Calculated properties

When YAlNb$_{2}$O$_{8}$ (C2) is calculated with HSE06 (remark: doubtful: it includes the strain energy of another functional's geometry), the energy relative to the composition-weighted average of YNbO$_{4}$ and AlNbO$_{4}$ in their C2/c forms is 81.05 meV atom⁻¹.